Computed values

Tm4O4(BO3)Cl (space group P21/c, No. 14), Cl self-interstitial, in the growth that favours it most
functional: r2SCAN with HSE06 band edges
E_form at the VBM (q = +1): 2.25 eV
E_form at the VBM (q = 0): 3.92 eV

δ-TaN (space group Fm-3m, No. 225), dilute Zr at the Ta position
functional: r²SCAN
heat of solution ΔH_sol at the solubility limit: -0.63 eV
ΔV on adding the solute: 2.6 Å³ per solute atom

ordered LiTa0.125Nb0.875O3(10-10) slab (space group R3, No. 146), top layer 4 O, then Li4TaNb3O4, from the bulk band edges
functional: HSE06
E_vac − E_CBM: 4.0 eV

monoclinic Ga2O3, complex of Be at the Ga position and S at the O position
functional: HSE06
remark: S_O(+4) may not be converged; the host may rearrange around S_O(+4)
association energy (positive = bound) for Be_Ga′ + S_O^{••••} ⇌ (Be_Ga–S_O)^{•••}: 2.72 eV

Ir4Si5 (space group P21/m), neutral Ir vacancy, site 2e at 0.3 0.25 0.5, Ir-rich
functional: r²SCAN
formation energy before geometry optimization: 2.88 eV
variation of the total magnetic moment: 0.0 Bohr magnetons

YCuO3 (space group Pbcm, No. 57), (Cu_Y + Y_Cu) defect complex, charge: 0
functional: r²SCAN
remark: ends as another defect, in which an exchanged atom lies far from the site that it was given
E_f (close antisite pair): 3.01 eV

DyCuPb(10-10) slab (space group P63mc, No. 186), top layer CuPb, then 2 Dy
functional: r²SCAN
work function Φ: 4.4 eV

Mg3Hg2Se5 (space group I-4m2), (100) surface, ending in Mg3Hg2Se5 over Mg3Hg2Se5, from the bulk band edges
functional: HSE06
ionization potential: 6.1 eV

ZnAs2 (space group P21/c), Si on As's site, site 4e at 0.39 0.58 0.72, in the growth that favours it most
functional: r2SCAN with HSE06 band edges
defect formation energy at mid-gap: 0.97 eV

ordered Hg0.5Zn0.5S(100) slab (space group P-4m2, No. 115), top layer ZnS, then HgS and, on the other side, top layer HgS, then ZnS
functional: r²SCAN
averaged surface energy E_surf: 0.37 J/m2
E − E_VBM of occupied surface states: 0.23 eV
average tensile surface stress (τ_11 + τ_22)/2: 0.3 N/m

Sr2Al2O5 (space group Ima2), Ti on Al's site, site 4a at 0 0 0.5, in the growth that favours it most
functional: r2SCAN with HSE06 band edges
remark: further charges may be stable
E_form at the VBM (q = +1): -3.28 eV
E_form at the VBM (q = 0): 0.14 eV
E_form at the VBM (q = -1): 4.61 eV

AlTaO4 (space group C2/m, No. 12), (Al_Ta + Ta_Al) defect complex, charge: 0
functional: r²SCAN
E_f (close antisite pair): 2.16 eV